DFT results

According to PET-OMat-S (machine-learned potential), Nb2Mo4RhPt (space group No. 47) has a lowest zone-centre optic mode frequency (negative when imaginary) of 84.56 cm^-1.
According to PET-OMAD-S (machine-learned potential), Ca2Ru (space group No. 225) has a lowest zone-centre optic mode frequency (negative when imaginary) of 127.8 cm^-1.
At the HISS level, Ga4AlAs5 (space group I-4) shows a lowest zone-centre optic mode frequency (negative when imaginary) of 101.9 cm^-1.
At the PET-MAD-S 1.6 (machine-learned potential) level, AgTlSe2 (space group No. 166) (-1.2% biaxial strain in the (11-20) plane) shows a lowest zone-centre optic mode frequency (negative when imaginary) of 50.01 cm^-1.
According to GGA-PBEsol, Na4ZnAs2 (space group No. 166) (-2.4% biaxial strain in the (0001) plane) has a lowest zone-centre optic mode frequency (negative when imaginary) of 39.31 cm^-1.
According to HSE, Ca2RhGaN (space group P4/mmm) has a lowest zone-centre optic mode frequency (negative when imaginary) of 23.50 cm^-1.
At the PET-MAD-S 1.6 (machine-learned potential) level, famatinite Cu3SbS4 (+0.8% biaxial strain in the (100) plane) shows a lowest zone-centre optic mode frequency (negative when imaginary) of 74.25 cm^-1.
At the GGA-PBEsol level, Sr2SiF8 (space group No. 12) (+1% uniaxial strain along [001]) shows a lowest zone-centre optic mode frequency (negative when imaginary) of 77.92 cm^-1.
According to r²SCAN, ZnGa4P4S (space group No. 160) (+1% biaxial strain in the (11-20) plane) has a lowest zone-centre optic mode frequency (negative when imaginary) of 57.57 cm^-1, an ε_∞ (isotropic average) of 8.595 and an isotropically averaged refractive index n(λ → ∞) of 2.932.
According to r²SCAN, Ti2NiAl3 (space group No. 166) (on the lattice of Ti2PdAl3) has a lowest zone-centre optic mode frequency (negative when imaginary) of 111.8 cm^-1.
At the PET-OMAD-S (machine-learned potential) level, ordered Ge0.625Si0.375 (space group No. 38) shows a lowest zone-centre optic mode frequency (negative when imaginary) of 61.44 cm^-1.
At the LDA level, MgAl2Se4 (space group No. 121) (+3% biaxial strain in the (001) plane) shows a lowest zone-centre optic mode frequency (negative when imaginary) of 89.81 cm^-1, an ε_∞ (isotropic average) of 5.926, an isotropically averaged refractive index n(λ → ∞) of 2.434 and a birefringence (n_e − n_o) of -0.081.